First-principles data

r²SCAN+rVV10 predicts that the reaction La-O + H2 → La-H + H-O of one molecule with one La-O bond in LaAlO3 (amorphous) (at one 2.68 Å bond picked as typical, with the attacked La bonded to 6 O, and the leaving O to 1 Al and 3 La at angles of 92°, 100° and 141° to the bond) (remark: not checked against measurements; a learned potential made the glass; other bonds change too; the search is unsure in glasses with a metal) has an energy of the pre-reaction complex relative to the gas-phase molecule and the bare glass of 0.87 eV.
rev-vdW-DF2//r²SCAN+rVV10 gives the reaction Sc* + 3 F* + 2 NMe3(g) → Sc vacancy + ScF3(NMe3)2(g) at a top Sc atom (originally bonded to 5 F) on ScF3(100) at its fivefold site (1.62 nm² cell) (remark: not checked against measurements; includes a rearrangement of the surface; the vacancy's form may be peculiar to r2SCAN+rVV10) an energy change of the overall reaction per etched atom of 2.36 eV.
rev-vdW-DF2 predicts that C2H2(ads) on NiSi2(111) with Si termination and a precoverage of 15.6 Si/nm² (1.15 nm² cell) (remark: the surface itself rearranges; the layer rearranges into a lower form than its reference) has a Bader net charge Q_ads of -1.27 e, a ΔΦ_ads of -0.39 eV and a highest harmonic vibrational frequency of the adsorbate of 3037 cm⁻¹.
r²SCAN+rVV10 predicts that an SnS-type monolayer of SnSiS2 (Si and S above, Sn and S below) (in a form with the polar displacement along the diagonal, on its own relaxed lattice) (remark: not checked against measurements; the gap closes away from the polar form, so it's sensitive to the k-mesh) has a total-energy difference E − E(polar) of 174.63 meV per 4-atom cell.
r²SCAN+rVV10 predicts that the band of the rock of CH3 bonded to Sn (the higher in wavenumber of 2 such; 2 modes per cell) at the reacting site after the step O-SnMe3* + H2O → O-SnMe2(OH)* + CH4 (earlier: SnMe4 binds at O-H and loses Me as CH4) on a-InGaZnO4 (6.9 OH/nm²) (1.2 nm² cell) (remark: not checked against measurements; one small patch, and a learned potential made the glass; the product may have lower forms) has an IR intensity per cell with the field normal to the surface of 20 km/mol.
RPBE//rev-vdW-DF2 predicts that the reaction AlH2(CH2CHCH2)* → AlH2* + CH2CHCH2* on Al-terminated Ni2Al3(10-11) (remark: the barrier may be too low, as DFT didn't follow the whole path) has a reaction barrier measured from the adsorbed reactant of 0.39 eV and an energy of the activated complex relative to the reactant in the gas phase of -1.39 eV.
LAK on r²SCAN geometries predicts that BP (F-43m) at 6.25% Ge occupancy of the B site (2.7×10²¹ Ge atoms per cm³) (periodic array of neutral dopants, at the undoped r2SCAN lattice, no spin-orbit coupling) (remark: not checked against measurements) has a root-mean-square matrix element for electron scattering by dopants, multiplied by the cell volume, at wavevector transfer 1.39 Å⁻¹ and 0.10 eV from the band edge of 83 eV Å³.
r²SCAN with HSE06 band edges gives a Cd atom occupying an Al lattice site in cubic ordered In0.25Al0.75P [P-43m, no. 215] (an ordered alloy, in the growth that favours it most, with chemical potentials relative to the elements of -0.07 eV for Cd and -1.23 eV for Al) (remark: the defect may not keep this charge in a larger cell; not checked against measurements) an E_f(q = +2, EF = E_VBM) of 1.80 eV.
LC-ωPBE-D3(BJ)/SMD//B3LYP-D4 predicts that the aqueous cleavage of the Ge-O bond of Ge(OH)3-OH by H2O2 (keeping its O-O bond) (3 further explicit waters, etchant at 1 mol/L, associative path) (remark: this method missed its lab check; in ωB97M-V/SMD it lies below a neighboring minimum, so is no barrier from that side) has a free energy of TS1 (Ge–O formation with H transfer) relative to the isolated reactants at 25 °C of 53.7 kJ/mol.
ωB97M-V/SMD//B3LYP-D4 with 12 explicit outer waters gives [NbO(OH)3(H2O)2](aq) + C10H16N2O8 ⇌ [NbO(C10H13N2O8)(H2O)](aq) + 4 H2O (ligand, in any protonation state: ethylenediaminetetraacetate) (remark: not checked against measurements, and ωB97M-V/SMD's mean absolute error on binding constants is 2.5 log units) a decadic logarithm of Keq at 25 °C of 9.7 and a ΔrG° at 25 °C of -55.3 kJ/mol.
r²SCAN with HSE06 band edges gives a Mn atom occupying a Ga lattice site in cubic ordered Ga0.25Al0.75P [P-43m, no. 215] (an ordered alloy, with the pure elements as reservoirs) (remark: not checked against measurements) a defect formation energy with EF halfway between the VBM and CBM of 0.69 eV and a most stable charge state with the Fermi level at midgap of -1 e.
r²SCAN + one-dimensional multiphonon theory with HSE06 coupling gives a Be atom occupying a Ga lattice site in monoclinic Ga2O3 (on the Ga site with 4 O neighbours at a mean 1.84 Å, net spin 1 μB at charge 0 and 0 μB at charge -1) (remark: the host also self-traps holes; from an extrapolated curve; near or past the s-wave limit, so it only shows fast capture; such values missed their lab check badly, and real capture can be far faster) a direct multiphonon-emission cross section for valence-band hole capture at 300 K, q = -1 of 4.6e-13 cm².
RPBE//r²SCAN+rVV10 gives the reaction Ga* + 3 F* + SiI4(g) → GaF2I(g) + SiFI3(g) at the added Ga atom (originally bonded to 6 F) on GaF3(01-12) + 1 GaF3 unit (2.01 nm² cell) (remark: r2SCAN+rVV10 missed its lab check on which materials etch) an energy change of the overall reaction per etched atom of -0.18 eV.
PBE0-D3(BJ)/SMD//B3LYP-D4 gives neutral W–O bond hydrolysis in WO2(OH)–OWO2OH (WO3 cluster model) in water (4 further explicit waters, in pure water, hydrolysis) (remark: this method missed its lab check; the metal has fewer neighbors than in many solids, so may react far more easily than its film; the metal may hold too few waters; ωB97M-V's barriers on metals are below measured ones; forms with a further bridge, which can be much lower, were left out) a Gibbs free energy barrier at 25 °C (largest rise from the reactants or any preceding minimum) of 42.9 kJ/mol and a base-10 logarithm of the per-bond Eyring rate (s⁻¹) in neat water at 25 °C of 5.3.
harmonic transition-state theory on rev-vdW-DF2 gives the reaction Pt(CH3)3(Cp)* + O* → Pt(CH2)(CH3)2(Cp)* + OH* on Pt(111) (remark: this method missed its lab check on barriers) a log10 of the forward rate coefficient in s⁻¹ per surface site at 200 °C, for unit coverages of the reactants of -0.5, a log10 of the forward rate coefficient in s⁻¹ per surface site at 300 °C, for unit coverages of the reactants of 1.7 and a log10 of the forward rate coefficient in s⁻¹ per surface site at 400 °C, for unit coverages of the reactants of 3.4.
r²SCAN predicts that a Ga atom (with a share of the trapped electrons; neighbours O at 1.86, 1.91 and 2.05 Å; nearest metal Zn at 2.39 Å; 3.89 Å from the defect) at an O vacancy holding one H (charge -1; as H on metal; the missing O was bonded to 1 In, 1 Ga and 2 Zn; nearest metals Zn at 1.9 Å, Zn at 2.0 Å, Ga at 2.2 Å, In at 2.2 Å and Ga at 3.4 Å) in amorphous In-Ga-Zn oxide (In:Ga:Zn = 1:4:1) (remark: such values missed their lab check; a learned potential made the glass; metals trap two of the electrons, and in HSE06 such forms are almost never as stable as charge +1; includes a lasting rearrangement of the glass) has a ⁷¹Ga quadrupole coupling constant (C_Q) of 24.7 MHz and an electric field gradient asymmetry parameter of 0.77.